AgNi4Sn (F-43m), on the lattice of AgCu4Sn / HSE / computed VBM–CBM gap: 0.00 eV